Calculated properties

DFT-r2SCAN run on Hf3W3C5N in P31m, No. 157 finished: heat of formation = -0.36 eV atom⁻¹
DFT-PBEsol run on Sc4AlGa3O12 (scandium aluminum gallium oxide) in R3, No. 146 finished: heat of formation = -2.89 eV atom⁻¹